Relaxed structures from a DFT study of interstitial H in amorphous In-Al oxide (In:Al = 2:1)

They can include metastable forms and reference structures, such as a clean host or a free molecule. Learned potentials proposed many of the starting structures, and made any amorphous part.

A periodic cell (Al20HIn40O90, charge -1), relaxed in r2SCAN:
151
Lattice="12.339 0 0 0 12.339 0 0 0 12.339" pbc="T T T"
O 8.707 2.664 0.056
O 9.071 12.137 0.416
Al 9.792 1.346 0.727
In 0.479 2.816 0.718
O 2.033 4.297 0.685
Al 5.207 12.225 0.824
O 6.441 1.152 0.951
O 12.332 11.02 1.042
O 7.569 8.21 1.345
O 3.712 0.598 1.387
O 11.172 3.962 1.396
O 2.95 6.875 1.363
Al 3.874 8.373 1.385
In 9.009 4.456 1.519
In 11.729 5.966 1.505
O 4.523 3.734 1.726
O 2.62 9.553 1.691
O 11.941 8.206 1.829
In 2.037 11.63 1.768
In 9.66 8.411 1.922
O 1.107 1.264 2.054
O 7.099 5.195 2.096
O 5.901 11.177 2.059
In 7.904 12.082 2.141
O 9.782 6.327 2.271
O 9.535 1.282 2.463
O 9.565 10.437 2.522
In 2.892 5.17 2.64
O 4.927 8.167 2.749
Al 5.849 4.224 2.81
In 3.98 2.004 2.913
O 0.835 5.749 2.994
In 6.737 7.204 2.964
In 1.274 8.475 3.045
In 11.446 11.274 2.969
O 1.08 10.689 3.568
O 5.877 2.691 3.71
O 9.061 3.92 3.655
O 4.916 5.449 3.686
O 2.679 3.43 3.931
O 3.091 0.556 4.126
In 1.145 1.666 4.121
O 12.079 3.21 4.116
O 2.749 7.327 4.101
In 10.228 2.279 4.17
O 9.813 8.134 4.209
O 6.942 9.148 4.161
In 5.653 10.942 4.168
O 7.665 11.867 4.194
O 11.614 0.525 4.308
Al 0.162 4.854 4.339
Al 4.185 8.316 4.328
In 9.328 5.902 4.36
In 8.808 10.138 4.534
O 3.772 9.988 4.562
O 7.422 6.53 4.903
O 11.222 5.809 5.03
O 0.504 8.409 5.064
O 10.887 10.361 5.109
Al 11.099 8.54 5.389
In 1.797 10.357 5.527
O 5.321 0.192 5.576
In 6.285 2.239 5.688
In 5.368 5.619 5.715
O 4.982 7.656 5.735
O 1.127 5.013 5.801
Al 3.537 0.738 5.856
In 2.09 6.941 6.04
O 1.816 1.6 6.142
In 6.95 8.382 6.161
O 10.36 1.773 6.324
In 2.55 3.544 6.348
O 6.733 4.205 6.284
In 11.23 12.153 6.292
O 4.309 2.269 6.562
O 8.636 9.544 6.551
O 5.909 10.232 6.596
O 3.549 5.424 6.729
O 7.505 0.991 6.777
O 10.807 7.664 6.923
O 2.539 8.875 6.905
O 3.053 11.689 6.874
Al 6.404 11.902 7.045
O 9.784 4.598 7.098
In 11.747 5.641 7.123
O 0.601 11.238 7.082
Al 10.467 3.003 7.579
In 7.901 5.276 7.622
In 4.169 10.051 7.699
O 7.07 7.176 7.844
O 1.079 6.838 7.878
O 12.085 3.616 7.968
O 10.456 11.112 7.988
Al 8.958 10.205 8.125
Al 1.866 11.886 8.323
O 5.361 0.02 8.431
O 7.641 11.325 8.425
O 2.777 3.434 8.58
Al 10.926 8.069 8.604
Al 1.789 8.46 8.568
In 7.891 1.332 8.771
In 4.434 1.933 8.777
O 6.34 2.854 8.837
O 0.038 9.047 8.828
O 9.618 2.445 9.036
O 5.431 5.409 9.033
In 3.236 5.494 8.953
Al 11.864 10.764 9.005
O 3.363 7.59 9.127
O 2.409 10.229 9.079
O 9.461 8.866 9.242
O 2.86 0.623 9.311
O 0.37 12.282 9.322
In 5.597 7.472 9.439
O 10.869 6.553 9.544
O 5.141 9.579 9.534
In 0.963 3.129 9.64
O 8.077 4.914 9.676
Al 6.423 4.258 9.906
H 9.347 11.735 10.035
O 1.339 5.309 10.078
In 6.272 11.364 10.152
Al 12.014 5.652 10.559
O 7.221 0.907 10.655
In 9.583 3.757 10.713
O 11.632 3.95 10.778
In 9.03 7.146 10.846
O 11.538 10.52 10.812
O 4.204 2.039 11.022
O 6.999 7.519 11
In 3.382 9.938 11.018
Al 2.987 0.761 11.093
O 3.882 5.551 11.081
O 1.464 1.882 11.291
O 1.819 8.535 11.35
In 9.352 10.612 11.37
O 6.284 3.656 11.547
O 4.659 11.696 11.529
In 0.136 12.313 11.49
O 7.274 10.216 11.616
In 2.179 6.434 11.818
O 2.141 11.664 11.812
Al 6.999 2.079 11.933
O 9.509 5.464 11.964
O 0 6.642 11.981
In 4.04 3.778 12.067
O 10.005 8.667 12.129
In 12.288 9.069 12.213
O 11.307 1.472 12.27
Al 6.627 8.726 12.265
O 4.83 8.764 12.314

A periodic cell (Al20HIn40O90, charge -1), relaxed in HSE06:
151
Lattice="12.339 0 0 0 12.339 0 0 0 12.339" pbc="T T T"
O 8.708 2.667 0.031
O 9.07 12.135 0.442
Al 9.775 1.355 0.731
In 0.473 2.808 0.742
O 2.042 4.244 0.698
Al 5.23 12.187 0.839
O 6.451 1.132 0.944
O 0.03 11.016 1.063
O 2.961 6.841 1.345
O 7.582 8.19 1.347
O 11.183 3.989 1.363
Al 3.876 8.345 1.381
O 3.758 0.539 1.463
In 9.024 4.478 1.507
In 11.757 5.976 1.529
O 4.536 3.7 1.722
O 2.643 9.546 1.703
In 2.064 11.633 1.767
O 11.966 8.212 1.852
In 9.667 8.417 1.938
O 1.146 1.271 2.051
O 7.106 5.18 2.101
O 5.957 11.178 2.09
In 7.915 12.106 2.172
O 9.807 6.341 2.261
O 9.498 1.324 2.461
O 9.598 10.434 2.539
In 2.891 5.128 2.606
O 4.934 8.146 2.743
Al 5.85 4.212 2.806
In 3.993 1.988 2.931
O 0.857 5.725 2.996
In 6.738 7.195 2.958
In 11.474 11.248 2.991
In 1.291 8.505 3.059
O 9.104 3.942 3.633
O 1.106 10.693 3.572
O 5.875 2.691 3.728
O 4.904 5.43 3.67
O 2.691 3.422 3.922
O 3.083 0.566 4.146
In 1.156 1.663 4.119
O 12.094 3.201 4.093
O 2.746 7.365 4.109
In 10.241 2.29 4.155
O 9.832 8.136 4.214
O 6.952 9.149 4.168
In 5.68 10.946 4.184
O 7.692 11.857 4.215
O 11.616 0.525 4.289
Al 0.18 4.839 4.338
In 9.344 5.912 4.344
Al 4.198 8.328 4.319
In 8.815 10.131 4.54
O 3.802 9.999 4.555
O 7.439 6.53 4.872
O 11.229 5.785 5.02
O 0.508 8.428 5.064
O 10.883 10.371 5.113
Al 11.109 8.556 5.395
In 1.833 10.364 5.523
O 5.319 0.196 5.581
In 6.261 2.251 5.707
In 5.356 5.624 5.685
O 5.002 7.651 5.709
O 1.137 5.015 5.797
Al 3.527 0.743 5.866
In 2.093 6.948 6.032
O 1.816 1.625 6.135
In 6.953 8.384 6.156
O 10.362 1.781 6.301
In 2.556 3.552 6.345
O 6.699 4.22 6.295
In 11.236 12.162 6.284
O 4.299 2.265 6.577
O 8.634 9.545 6.555
O 5.913 10.235 6.607
O 3.551 5.431 6.72
O 7.471 1.012 6.798
O 10.814 7.665 6.919
O 2.567 8.88 6.902
O 3.059 11.686 6.874
O 0.62 11.274 7.017
O 9.762 4.615 7.091
In 11.743 5.647 7.095
Al 6.393 11.907 7.057
Al 10.44 3.017 7.557
In 7.884 5.274 7.62
In 4.179 10.077 7.713
O 1.053 6.865 7.842
O 7.055 7.164 7.822
O 12.053 3.641 7.938
O 10.467 11.119 7.979
Al 8.964 10.22 8.121
Al 1.832 11.858 8.302
O 7.648 11.34 8.43
Al 1.797 8.464 8.546
O 5.34 12.325 8.452
O 2.754 3.46 8.575
Al 10.934 8.076 8.597
In 7.869 1.349 8.777
In 4.409 1.91 8.769
O 6.283 2.832 8.842
O 0.043 9.061 8.835
O 9.599 2.448 9.013
In 3.246 5.493 8.953
O 5.421 5.423 9.058
O 3.336 7.572 9.147
O 2.428 10.226 9.081
Al 11.808 10.741 9.071
O 2.796 0.657 9.247
O 9.482 8.891 9.234
O 0.362 12.218 9.343
In 5.619 7.472 9.432
O 5.151 9.551 9.522
In 0.922 3.217 9.608
O 8.04 4.853 9.648
O 10.848 6.599 9.583
Al 6.39 4.235 9.903
H 9.377 11.703 10.039
O 1.306 5.357 10.067
In 6.287 11.337 10.161
O 7.223 0.892 10.649
Al 11.989 5.684 10.581
In 9.555 3.773 10.69
O 11.588 3.988 10.737
In 9.059 7.192 10.884
O 11.527 10.501 10.867
Al 2.821 0.856 11.003
O 4.13 2.007 11.019
O 7.024 7.506 10.989
In 3.403 9.954 11.025
O 3.838 5.49 11.076
O 1.366 1.939 11.227
O 1.842 8.57 11.406
In 9.346 10.617 11.402
O 6.249 3.611 11.535
In 0.108 12.296 11.514
O 7.303 10.169 11.597
O 4.734 11.568 11.581
In 2.192 6.464 11.79
O 2.146 11.739 11.798
Al 7.005 2.058 11.931
O 9.471 5.468 11.945
O 0.017 6.651 12.006
In 4.027 3.742 12.077
O 10.019 8.676 12.161
O 11.311 1.451 12.317
O 4.843 8.71 12.313
Al 6.635 8.699 12.264
In 12.307 9.07 12.253

A periodic cell (Al20HIn40O90, charge -1), relaxed in r2SCAN:
151
Lattice="12.339 0 0 0 12.339 0 0 0 12.339" pbc="T T T"
O 11.254 1.608 0.013
O 8.66 2.675 0.053
O 9.098 12.141 0.258
Al 9.723 1.359 0.731
In 0.461 2.96 0.703
O 2.015 4.478 0.743
Al 5.183 12.191 0.797
O 12.268 11.004 0.93
O 6.433 1.103 0.955
O 3.682 0.701 1.193
O 3.118 10.013 1.189
O 7.531 8.143 1.323
Al 3.95 8.504 1.366
O 11.122 3.95 1.496
In 11.528 5.961 1.463
O 2.67 7.242 1.526
In 8.922 4.389 1.597
O 4.421 3.836 1.772
O 11.787 8.19 1.827
In 2.024 11.696 1.766
O 1.189 1.388 1.986
In 9.552 8.361 1.963
O 5.865 11.125 2.009
O 7.016 5.157 2.139
In 7.892 12.017 2.068
O 9.368 1.274 2.434
O 9.64 6.265 2.362
O 9.484 10.411 2.46
In 2.867 5.254 2.744
In 3.833 2.023 2.836
O 4.882 8.132 2.779
Al 5.754 4.24 2.888
O 0.76 5.798 2.943
In 11.46 11.018 2.927
In 6.734 7.181 2.976
In 1.183 8.101 3.027
O 1.144 10.318 3.222
O 5.742 2.656 3.664
O 8.983 3.791 3.721
O 4.852 5.458 3.804
O 2.585 3.452 3.939
O 2.933 0.519 4.026
O 11.596 0.452 4.054
In 1.029 1.73 4.069
O 6.928 9.116 4.149
In 5.625 10.866 4.094
O 7.6 11.829 4.139
In 10.172 2.134 4.222
O 11.941 3.267 4.191
O 2.755 7.181 4.208
O 9.599 8.101 4.232
Al 0.073 4.922 4.318
Al 4.117 8.274 4.356
O 3.693 9.951 4.527
In 9.218 5.725 4.561
In 8.801 10.168 4.557
O 11.243 6.108 4.877
O 7.281 6.51 4.899
O 10.902 10.198 4.949
O 0.492 8.303 5.018
Al 11.063 8.286 5.25
O 5.176 0.253 5.376
In 1.671 10.386 5.382
In 6.204 2.26 5.624
Al 3.397 0.715 5.799
O 1.026 5.021 5.803
In 5.342 5.742 5.862
O 4.885 7.829 5.88
O 1.754 1.618 6.077
In 1.946 6.944 6.141
In 7.002 8.364 6.147
In 11.736 11.936 6.13
In 2.514 3.564 6.336
O 6.599 4.167 6.276
O 10.645 1.49 6.385
O 5.931 10.327 6.453
O 4.242 2.204 6.596
O 9.566 4.979 6.595
O 8.516 9.678 6.622
O 7.439 0.916 6.701
O 3.479 5.446 6.781
Al 6.136 12.025 6.786
O 10.82 7.723 6.925
O 2.352 8.921 6.946
O 3.182 11.637 6.921
In 11.552 5.619 7.048
In 4.259 9.601 7.464
In 7.863 5.088 7.636
O 6.847 6.949 7.668
O 10.645 10.988 7.798
Al 10.877 2.375 7.898
O 11.899 3.819 7.998
O 0.949 6.874 7.994
Al 9.122 10.189 8.138
O 5.618 0.096 8.425
O 0.711 11.782 8.434
Al 2.416 11.679 8.504
O 2.729 3.429 8.58
Al 11.078 8.015 8.603
H 0.133 0.724 8.749
In 7.775 1.273 8.744
Al 1.832 8.435 8.691
In 4.446 2.003 8.807
O 6.353 2.905 8.847
O 9.427 2.546 8.928
In 3.202 5.478 9.03
O 3.425 7.558 9.02
O 0.111 9.056 9.017
Al 11.853 10.705 9.009
O 11.932 1.5 9.101
O 5.527 9.475 9.148
O 5.353 5.348 9.189
O 2.732 10.087 9.23
O 8.297 11.311 9.228
O 9.631 8.868 9.256
In 5.635 7.412 9.447
O 2.988 0.636 9.462
O 10.858 6.508 9.537
In 0.913 3.12 9.635
O 8.084 4.952 9.707
Al 6.45 4.259 9.977
In 6.246 11.274 10.113
O 1.369 5.29 10.157
Al 12.03 5.636 10.538
O 7.135 0.92 10.667
In 9.583 3.739 10.717
O 11.309 10.949 10.666
In 9.117 7.094 10.828
O 11.63 3.96 10.852
O 7.114 7.504 10.931
O 4.2 2.181 11.05
O 3.852 5.75 11.226
In 9.218 10.627 11.199
Al 3.017 0.876 11.259
O 1.664 8.548 11.326
In 3.238 10.004 11.335
O 1.468 1.954 11.37
O 4.648 11.676 11.492
In 0.057 0.124 11.638
O 6.291 3.692 11.618
O 7.226 10.201 11.669
O 2.015 11.778 11.731
Al 6.956 2.072 11.951
O 9.514 5.441 12.029
In 2.083 6.474 11.953
O 12.251 6.641 11.977
In 4.075 3.924 12.091
O 10.001 8.735 12.072
O 4.882 8.556 12.214
Al 6.655 8.639 12.213
In 12.148 9.076 12.206

A periodic cell (Al20HIn40O90, charge -1), relaxed in HSE06:
151
Lattice="12.339 0 0 0 12.339 0 0 0 12.339" pbc="T T T"
O 8.678 2.691 0.027
O 11.269 1.587 0.066
O 9.091 12.156 0.279
Al 9.716 1.377 0.737
In 0.464 2.946 0.717
O 2.02 4.454 0.756
Al 5.205 12.186 0.801
O 6.455 1.099 0.937
O 12.29 10.963 0.942
O 3.137 9.996 1.202
O 3.725 0.673 1.281
O 7.546 8.15 1.332
Al 3.957 8.48 1.372
O 11.136 3.979 1.451
In 8.926 4.448 1.527
In 11.571 5.968 1.5
O 2.685 7.211 1.54
O 4.441 3.809 1.778
O 11.82 8.172 1.841
In 2.069 11.686 1.794
In 9.569 8.374 1.948
O 1.194 1.357 1.977
O 5.898 11.145 2.031
O 7.017 5.183 2.149
In 7.906 12.026 2.083
O 9.66 6.29 2.312
O 9.364 1.278 2.438
O 9.513 10.41 2.471
In 2.862 5.221 2.725
O 4.867 8.138 2.807
In 3.872 2.016 2.88
Al 5.761 4.254 2.889
In 11.481 11.015 2.932
O 0.788 5.789 2.969
In 6.726 7.215 2.974
In 1.192 8.095 3.059
O 1.158 10.307 3.232
O 9.015 3.808 3.643
O 5.752 2.686 3.701
O 4.809 5.454 3.779
O 2.592 3.443 3.941
O 11.607 0.445 4.04
O 2.932 0.525 4.047
In 1.045 1.706 4.06
In 5.639 10.877 4.103
O 7.613 11.817 4.146
In 10.188 2.153 4.183
O 11.974 3.24 4.155
O 9.608 8.098 4.213
O 6.929 9.124 4.155
Al 0.092 4.891 4.321
O 2.733 7.221 4.268
Al 4.1 8.3 4.381
In 9.191 5.722 4.503
O 3.706 9.979 4.561
In 8.798 10.164 4.554
O 11.209 6.019 4.842
O 7.26 6.511 4.88
O 10.889 10.213 4.949
O 0.453 8.294 5.028
Al 11.032 8.34 5.262
O 5.169 0.267 5.383
In 1.663 10.4 5.396
In 6.164 2.295 5.667
Al 3.385 0.719 5.815
O 1.001 5.027 5.832
In 5.254 5.758 5.816
O 4.896 7.836 5.883
O 1.749 1.632 6.074
In 7.004 8.365 6.138
In 11.719 11.941 6.123
In 1.862 6.965 6.183
O 10.633 1.499 6.34
O 6.492 4.212 6.309
In 2.488 3.57 6.352
O 9.465 4.962 6.532
O 5.942 10.34 6.452
O 4.217 2.203 6.614
O 8.531 9.652 6.615
O 7.41 0.952 6.706
O 3.421 5.47 6.801
Al 6.133 12.037 6.786
O 10.786 7.696 6.898
O 3.186 11.642 6.942
In 11.425 5.582 6.978
O 2.366 8.921 6.966
In 4.267 9.63 7.45
In 7.801 5.157 7.6
O 6.866 7.016 7.695
O 10.652 10.988 7.78
Al 10.854 2.368 7.864
O 11.828 3.841 7.969
O 0.76 7.021 8.009
Al 9.174 10.108 8.142
O 5.631 0.077 8.435
Al 11.312 7.932 8.546
Al 2.4 11.662 8.513
O 0.703 11.783 8.454
O 2.709 3.426 8.586
H 0.142 0.731 8.721
In 7.752 1.285 8.737
Al 1.856 8.479 8.726
In 4.418 1.975 8.809
O 6.29 2.872 8.845
O 9.426 2.498 8.924
O 11.954 1.53 9.022
O 3.38 7.523 9.048
Al 11.825 10.726 9.028
In 3.233 5.451 9.066
O 0.169 9.124 9.097
O 5.5 9.463 9.141
O 5.365 5.371 9.199
O 9.781 8.814 9.224
O 8.314 11.214 9.237
O 2.76 10.094 9.258
O 2.976 0.625 9.457
O 10.884 6.484 9.536
In 5.657 7.425 9.45
In 0.874 3.138 9.608
O 8.058 4.885 9.633
Al 6.438 4.232 9.952
O 1.357 5.298 10.127
In 6.268 11.239 10.109
Al 12.027 5.62 10.552
O 7.169 0.895 10.652
In 9.57 3.766 10.664
O 11.277 11.032 10.665
O 11.613 3.946 10.83
In 9.194 7.181 10.768
O 7.166 7.521 10.905
O 4.159 2.169 11.06
Al 2.942 0.913 11.223
O 3.832 5.692 11.236
In 9.224 10.665 11.207
O 1.421 1.959 11.345
O 1.692 8.548 11.388
In 3.252 10.02 11.366
O 4.692 11.627 11.51
O 6.288 3.655 11.59
In 0.056 0.099 11.707
O 7.25 10.186 11.671
O 2.033 11.8 11.768
Al 6.987 2.051 11.933
O 9.474 5.468 11.947
In 2.091 6.459 11.957
O 12.273 6.614 11.995
In 4.096 3.893 12.112
O 10.04 8.77 12.079
O 4.91 8.523 12.236
Al 6.683 8.624 12.209
In 12.175 9.052 12.233

A periodic cell (Al20In40O90), relaxed in r2SCAN:
150
Lattice="12.339 0 0 0 12.339 0 0 0 12.339" pbc="T T T"
O 8.686 2.712 0.115
O 9.118 12.203 0.244
Al 9.8 1.392 0.746
In 0.479 2.976 0.677
O 2.062 4.5 0.702
Al 5.144 12.259 0.782
O 12.271 11.013 0.948
O 6.421 1.145 0.967
O 2.998 9.991 1.039
O 3.646 0.728 1.209
Al 3.936 8.544 1.325
In 11.545 5.994 1.387
O 7.619 8.248 1.366
O 11.149 3.979 1.494
O 2.654 7.276 1.467
In 1.921 11.75 1.531
In 8.961 4.442 1.613
O 4.471 3.811 1.707
O 11.857 8.222 1.75
In 9.655 8.431 1.945
O 5.856 11.138 1.932
O 1.108 1.4 1.987
In 7.918 12.032 2.011
O 7.049 5.191 2.133
O 9.686 6.325 2.379
O 9.514 1.24 2.465
O 9.552 10.477 2.494
In 2.87 5.264 2.673
O 4.919 8.078 2.688
In 3.875 2.052 2.818
Al 5.779 4.247 2.838
O 0.765 5.826 2.91
In 11.502 11.142 2.944
In 6.806 7.214 2.951
In 1.183 8.1 2.991
O 1.186 10.465 3.325
O 5.77 2.694 3.697
O 8.998 3.838 3.73
O 4.84 5.463 3.725
O 2.599 3.487 3.898
O 2.982 0.573 3.993
In 1.07 1.782 4.04
In 5.649 10.926 4.005
O 7.618 11.863 4.077
O 11.667 0.477 4.243
In 10.201 2.214 4.232
O 11.963 3.309 4.199
O 2.757 7.218 4.175
O 9.68 8.219 4.209
O 6.89 9.167 4.18
Al 0.081 4.973 4.301
Al 4.21 8.202 4.286
O 3.828 9.894 4.38
In 8.807 10.189 4.544
In 9.249 5.77 4.582
O 11.269 6.165 4.885
O 7.309 6.553 4.905
O 0.531 8.386 4.994
O 10.979 10.304 5.065
Al 11.108 8.355 5.274
In 1.958 10.239 5.267
O 5.193 0.172 5.408
Al 3.414 0.758 5.718
In 6.255 2.249 5.657
O 1.025 5.053 5.798
In 5.324 5.669 5.756
O 4.898 7.735 5.833
O 1.761 1.64 6.045
In 1.977 6.954 6.14
In 6.936 8.391 6.167
In 11.36 12.073 6.236
In 2.502 3.581 6.3
O 6.638 4.197 6.295
O 10.514 1.622 6.479
O 4.26 2.21 6.522
O 9.543 5.099 6.628
O 8.457 9.735 6.581
O 2.994 11.605 6.643
O 3.488 5.447 6.738
O 7.383 0.833 6.767
O 5.837 10.226 6.763
O 10.811 7.763 6.911
O 2.34 8.923 6.901
Al 6.05 11.958 6.88
In 11.555 5.621 7.066
In 7.828 5.277 7.656
In 4.193 9.464 7.725
O 0.548 11.528 7.698
O 6.93 7.177 7.856
O 10.414 11.092 7.858
O 11.9 3.797 8.018
O 0.958 6.889 7.994
Al 10.938 2.302 8.079
Al 8.967 10.172 8.156
Al 2.203 11.742 8.222
O 5.454 0.084 8.469
O 2.756 3.467 8.511
Al 10.976 8.041 8.592
In 4.403 2.003 8.737
In 7.784 1.307 8.763
O 6.33 2.886 8.796
Al 1.713 8.456 8.778
O 3.44 7.63 8.923
Al 11.79 10.765 8.851
In 3.243 5.509 8.965
O 12.331 9.098 8.955
O 9.472 2.474 9.077
O 5.408 5.38 9.135
O 2.539 10.206 9.094
O 12.039 1.39 9.189
O 9.524 8.858 9.245
O 2.773 0.661 9.266
O 8.165 11.289 9.252
O 10.855 6.525 9.519
In 0.952 3.116 9.572
In 5.631 7.417 9.632
O 5.196 9.533 9.611
O 8.094 4.933 9.71
Al 6.459 4.228 9.929
O 1.421 5.308 10.108
In 6.214 11.355 10.189
Al 12.078 5.667 10.484
O 11.35 11.002 10.556
O 7.141 0.959 10.684
In 9.622 3.778 10.758
O 4.165 2.17 10.911
O 11.674 4.006 10.851
In 9.146 7.143 10.852
O 7.16 7.566 11.022
O 1.692 8.534 11.029
In 0.035 0.409 11.125
Al 2.993 0.845 11.09
O 3.902 5.769 11.162
In 3.31 10.008 11.162
In 9.241 10.68 11.19
O 1.54 2.045 11.343
O 4.551 11.8 11.467
O 6.275 3.682 11.58
O 1.914 11.808 11.576
O 7.247 10.298 11.742
In 2.12 6.492 11.889
O 12.306 6.685 11.92
Al 6.998 2.107 11.976
In 4.063 3.895 12.022
O 10.065 8.812 12.04
O 9.556 5.497 12.055
In 12.23 9.194 12.123
O 4.926 8.579 12.232
O 11.295 1.635 12.308
Al 6.692 8.73 12.279
